Calculated properties

According to HSE, YPtAuAg (space group I-4m2, tetragonal) has a volume per atom of 18.7 Å3/atom.
According to optB86b-vdW, Ta4Mo (space group R-3m) has a volume per atom of 17.4 Å3/atom.